{"compound": "isolated Ne⁰–Ge⁰ atom pair", "system": "lowest-lying state found, measured from the free-atom dissociation limit", "method": "scalar-relativistic PBE0", "remark": "not checked against measurements", "interatomic potential energy U(r) at r = 1 Å [eV]": 49.19, "interatomic potential energy U(r) at r = 1.1 Å [eV]": 29.93, "interatomic potential energy U(r) at r = 1.2 Å [eV]": 18.58, "interatomic potential energy U(r) at r = 1.3 Å [eV]": 11.78, "interatomic potential energy U(r) at r = 1.4 Å [eV]": 7.629, "interatomic potential energy U(r) at r = 1.5 Å [eV]": 5.031}
{"compound": "α-cristobalite SiO2(101) slab terminated by 4.9 single Si–OH groups per nm² of surface", "system": "etch step (*O)SiF3 + SF4(g) → *OSF3 + SiF4(g) (SF4 breaking the last Si-O back bond; once the site has reacted with 2 HF), 1.63 nm² slab model", "method": "HSE06-D3(BJ)//r2SCAN+rVV10 with a ωB97M-V cluster correction", "remark": "not checked against measurements; a better way to the gas may need less", "energy required to desorb the volatile reaction product [eV]": 0.27}